First-principles data

## N₄Na [I4₁/amd]
r²SCAN+rVV10 results
magnetic moment: 0.00 μB/atom

## Bi₂InNi₅ [I4/mmm]
r²SCAN results
magnetic moment: 0.00 μB/atom